- HfZrO4 (HZO) in No. 7, pair made of La substituting for Zr and W substituting for Hf, polar orthorhombic phase, Hf and Zr in alternate (001) planes, charge -3, spin 1, about C1 symmetry, nucleus: La with 8 O at 2.22 to 2.65 Å, part of the defect, 3.66 Å from the atom with the most spin: PBEsol on HSE06 geometries (remark: hardly checked against measurements for such a metal; the isotropic part lacks core polarization) ¹³⁹La Fermi contact hyperfine coupling 5.11 MHz, b(¹³⁹La) (A∥ = a_iso + 2b) 0.56 MHz
- SiHI2 adsorbed on Si-terminated CoSi2(111) precovered with 1.8 PF3 per nm², 1.12 nm² cell: rev-vdW-DF2 (remark: this method missed its lab check on clean surfaces) formation energy (gas-phase references: HI, SiH4, H2) -2.71 eV
- interstitial N atom just below the stepped (211) surface of rhodium, nitrogen overlayer of 5.6 atoms/nm² (4 per cell), most loosely bound atom at its most stable interstitial site 2.15–4.3 Å deep, others left adsorbed: rev-vdW-DF2 vibrational wavenumber of N in the frozen host (lowest of its three modes) 459 cm^-1, second lowest of the three N normal-mode frequencies in a rigid host 475 cm^-1, highest of the three N normal-mode frequencies in a rigid host 505 cm^-1
- single C atom inserted into amorphous Ti35Si22N43, single model cell, deepest site, distances to Ti of 2.04, 2.11, 2.11, 2.12, 2.15, 2.18 Å, excluding zero-point vibrations: RPBE on rescaled r2SCAN geometries (remark: not checked against measurements; a site's energy may be too low, if the glass itself settled; a most stable site has a host atom moved to another place, and a lower one may have been missed; a learned potential made the glass) solution energy at the most stable site per atom, relative to diamond -0.72 eV
- alpha-cristobalite SiO2 (101) surface carrying 4.9 × 10¹⁴ single silanols/cm², band of the Si-O stretch of O bonded to Hf and Si (mixed with the Hf-O stretch of O bonded to Hf and Si; one mode per cell) at the reacting site after the step Hf-O-H* + Zr(NMe2)4 → Hf-O-Zr(NMe2)3* + HNMe2 (earlier: HfCl4 binds at O-H and loses Cl as HCl, then H2O replaces the grafted group's Cl with OH, releasing HCl (three times)), 1.6 nm² surface cell: r2SCAN+rVV10 (remark: not checked against measurements; the product may have lower forms) out-of-plane IR intensity per cell 280 km/mol
- amorphous Si3N4 surface with 4.3 F/nm² and 4.3 NH/nm², etch step (*N)3SiF + Cl(g) → (*N)2SiClF + *N• (Cl• breaking the Si-N back bond, from the Si side), initial Si coordination: F at 1.58, N at 1.73, N at 1.77, N at 1.80 Å, bond broken: 1.80 Å, lateral cell area 1.16 nm²: transition-state theory on RPBE//r2SCAN+rVV10 (remark: r2SCAN+rVV10 missed its lab check on barriers; a barrierless path may exist; a lower path may exist; for an etchant aimed at that atom, though a free one may go elsewhere; its edge-sharing tetrahedra may be unusually reactive; one patch of a glass that a learned potential made; one site of one small amorphous model; semilocal DFT tends to lower or remove radicals' barriers; the surface is metastable, as it has a lower form; without the halogen atom's spin-orbit coupling) log base 10 of the number of barrier crossings per second per open site from the gas at 25 °C and 1 Torr 1.5, log base 10 of the number of barrier crossings per second per open site from the gas at 250 °C and 1 Torr 2.8, log base 10 of the number of barrier crossings per second per open site from the gas at 600 °C and 1 Torr 3.5
- amorphous Zr2Al2O7, one Ar atom, at one cell's bottleneck, in a ring of 4 Al, 1 Zr and 5 O atoms, centred 1.76 Å from the nearest atom of the undisturbed glass, closest contact Ar to O 2.34 Å: rev-vdW-DF2 on r2SCAN+rVV10 geometries (remark: not checked against measurements; a learned potential made the glass; bonds of the glass change; a lower path may be missing) activation energy of permeability (peak of the lowest-barrier path across the glass, gas-phase reference) 5.59 eV, migration energy Em (deepest site to the peak of the lowest-barrier path across the glass) 4.24 eV
- a-In–Ga–Zn–O with cation ratio In:Ga:Zn = 4:1:1, In atom (bonded to 5 O; 2.27 Å from the defect) at an O vacancy (charge +2; the missing O was bonded to 2 In and 1 Zn; nearest metals Zn at 1.9 Å, In at 1.9 Å, In at 2.3 Å, In at 3.1 Å and In at 3.2 Å): DFT (r2SCAN) (remark: not checked against measurements; a learned potential made the glass; without the cell's charged background, about 0.2 eV higher per unit of positive charge; with the core hole its sign may differ) In 1s BE shift (initial state only) vs. mean In BE of the defect-free film 0.05 eV, defect-induced initial-state shift in the In 1s binding energy of the same atom 0.26 eV
- diamond cubic silicon, pair made of substitutional Ga and substitutional S, M_tot = 0 μ_B at q = +1, M_tot = 1 μ_B at q = 0: HISS generalised configuration coordinate offset ΔQ between the +1 and 0 charge states 0.87 amu^½ Å, largest single-atom relaxation between charge states +1 and 0 0.07 angstrom
- monoclinic hafnium oxide in No. 14, pair made of Sr substituting for Hf and Ti substituting for Hf, ground-state configuration in each charge state: DD-r2SCAN (remark: the pair may not be bound; not checked against measurements) ε(2-/3-) − Ev 4.80 eV, pressure coefficient of ε(-2/-3) − EV 24 meV/GPa, d[EC − ε(-2/-3)]/dP -16 meV/GPa
- wurtzite gallium nitride, pair made of Li substituting for Ga and O substituting for N, charge 0, spin 1/2, about Cs symmetry, nucleus: N with 4 Ga at 1.95 to 1.96 Å, 2.99 Å from the atom with the most spin, mean of 2 alike: r2SCAN on HSE06 geometries (remark: in a test radical the isotropic part was over 25% off the all-electron value) ¹⁴N isotropic hyperfine coupling constant 4.61 MHz, dipolar hyperfine coupling T of ¹⁴N (A∥ = A_iso + 2T) 2.80 MHz
- CF2 on AlN(0001), top Al atoms three-quarters OH-terminated and one-quarter H2O-terminated, coverage 1.00 per nm², reacted: CHF2 (with H from the surface, on O): r2SCAN+rVV10 (remark: not checked against measurements; the slab has an unscreened polarization field; the surface is metastable, as it has a lower form; other products may be lower) E_ads for reactive adsorption from the gas phase (negative if exothermic) -3.16 eV
- a-In–Ga–Zn–O with cation ratio In:Ga:Zn = 1:1:2, O atom (bonded to 2 Ga and 1 Zn; 3.02 Å from the defect) at interstitial H (charge -1; as a hydroxyl; nearest metals Zn at 2.5 Å, Ga at 2.5 Å, Zn at 2.6 Å, Ga at 2.7 Å and Zn at 2.8 Å): LAK on r2SCAN geometries (remark: such values missed their lab check; a learned potential made the glass; metals trap two of the electrons, and in HSE06 such forms are almost never as stable as charge +1; includes a lasting rearrangement of the glass) ¹⁷O quadrupole coupling C_Q (eQV_zz/h) 3.41 MHz
- Si dangling bond (backed by two Si and one O) with added O near the interface of HfO2/SiO2 on Si(001), in the silicon, 0.6 Å away from interface 1 with SiO2, top (001) face: HISS (remark: one site in one model; a lower structure may be missing; the passivant also bonds to other atoms; the defect moves or rebonds away from this site; the same calculation in HSE06 missed its lab check) Et − Ev (+1/-1), Si 1.11 eV
- gas-phase reaction MgCp(OMe) → MgCp + OMe: a collision-limit estimate on ωB97M(2)//PBE0-D3(BJ) (remark: not checked against measurements) log10 of an upper bound on the high-pressure rate constant in s⁻¹ at 200 °C -24.5, log10 of an upper bound on the high-pressure rate constant in s⁻¹ at 300 °C -17.1, log10 of an upper bound on the high-pressure rate constant in s⁻¹ at 400 °C -11.9
- aqueous oxidation of the Si-Si bond of SiF3-SiF3 (a cluster model of silicon) by peracetic acid, multistep oxidation in 1 M etchant with 3 extra explicit solvent waters: r2SCAN-D4/SMD//B3LYP-D4 (remark: this method missed its lab check; in ωB97M-V/SMD it lies below a neighboring minimum, so is no barrier from that side) free energy of the H-transfer transition state TS3 relative to the isolated reactants at 25 °C -12.9 kJ/mol